Computed values

Task: estimate the r2SCAN+rVV10 result for Im-3m K(110) on P-3m1 MgO2H2(0001).
Answer: shortest interfacial contact distance 2.58 Å and interfacial dipole energy 2.00 eV

Task: estimate the r2SCAN+rVV10 result for RbN3(001) [I4/mcm] covered by Zr9S2(001) [I4_1/amd].
Answer: shortest interfacial contact distance 2.00 Å and interfacial dipole energy 0.444 eV

Q: What does r2SCAN+rVV10 give for Fm-3m Cu(110) on P21/m V2O5(001)?
A: The shortest interfacial contact distance is 1.85 Å and the interfacial dipole energy is -2.71 eV.

Task: estimate the r2SCAN+rVV10 result for MoS2(0001) [R3m] covered by Sb2Te(0001) [P-3m1].
Answer: shortest interfacial contact distance 3.43 Å and interfacial dipole energy -0.572 eV

Q: What does r2SCAN+rVV10 give for Pm-3m TbZn(110) on Fm-3m K2PtCl6(110)?
A: The shortest interfacial contact distance is 2.66 Å and the interfacial dipole energy is -1.71 eV.

Task: estimate the r2SCAN+rVV10 result for ZnAl2O4(110) [Fd-3m] covered by YB2(11-20) [P6/mmm].
Answer: shortest interfacial contact distance 1.48 Å and interfacial dipole energy -1.11 eV

Task: estimate the r2SCAN+rVV10 result for LaAlO3(01-12) [R-3c] covered by ZnGeP2(100) [I-42d], fit 3.
Answer: shortest interfacial contact distance 1.80 Å

Task: estimate the r2SCAN+rVV10 result for RbErO2(10-14) [R-3m] covered by Si(111) [Fd-3m].
Answer: shortest interfacial contact distance 1.68 Å

Task: estimate the r2SCAN+rVV10 result for MgCN2(01-12) [R-3m] covered by Pt(111) [Fm-3m].
Answer: shortest interfacial contact distance 2.16 Å and interfacial dipole energy 1.39 eV

Task: estimate the r2SCAN+rVV10 result for Fm-3m LiF(100) on Fd-3m C(100).
Answer: shortest interfacial contact distance 2.42 Å

Q: What does r2SCAN+rVV10 give for BaCu2O2(100) [I4_1/amd] covered by Au(111) [Fm-3m]?
A: The shortest interfacial contact distance is 2.53 Å and the interfacial dipole energy is 1.65 eV.

Q: What does r2SCAN+rVV10 give for HfSe3(001) [P2_1/m] covered by TiSi(001) [Pnma]?
A: The shortest interfacial contact distance is 2.48 Å and the interfacial dipole energy is -0.964 eV.

Q: What does r2SCAN+rVV10 give for Se(10-10) [P3_121] covered by Nb2C(100) [Pnma]?
A: The shortest interfacial contact distance is 2.56 Å and the interfacial dipole energy is -1.80 eV.

Task: estimate the r2SCAN+rVV10 result for P63/mmc Ti2AlC(0001) on Pnma YFeO3(110).
Answer: shortest interfacial contact distance 1.94 Å

Task: estimate the r2SCAN+rVV10 result for AlAs(110) [F-43m] covered by Mo2N(100) [I4_1/amd].
Answer: shortest interfacial contact distance 1.89 Å and interfacial dipole energy -0.730 eV

Q: What does r2SCAN+rVV10 give for Bi2OS2(001) [P4/nmm] covered by Nb4AlC3(0001) [P6_3/mmc]?
A: The shortest interfacial contact distance is 2.43 Å and the interfacial dipole energy is 0.322 eV.